Calculated properties

formula  system  method  remark  equilibrium trap charge state with E_F at E_v of a-ZrO2 [e]  thermodynamically stable charge state for E_F at the a-ZrO2 CBM [e]
near-interfacial H_i defect in an a-ZrO2/a-SiO2 stack  1.3 Å from interface 1 in a-SiO2, bonded to 1 O for q = +1 and to 1 Si for q = -1  HSE  one site in one model; shallow levels aren't counted; its depth differs with its charge  1  -1